First-principles data

Formula  System  Method  Remark  E_kin,proj(t = 0.6 fs) [eV]  E_kin,proj(t = 3.6 fs) [eV]  E_kin,proj(t = 6.6 fs) [eV]  E_kin,proj(t = 9.7 fs) [eV]  E_kin,proj(t = 13.1 fs) [eV]  E_kin,proj(t = 16.5 fs) [eV]
m-HfO2(-111) fluorinated to 18.3 F atoms/nm²  one impact of a neutral 50 eV Ne atom, target at 0 K, bombarded at normal incidence, line of incidence 1.14 Å from F (1.0 Å above the surface) and 1.30 Å from Hf (0.5 Å deep), depth zero at the highest host atom, negative on the vacuum side  r2SCAN molecular dynamics  one trajectory, not a mean  50.00  49.81  47.92  40.47  37.70  33.66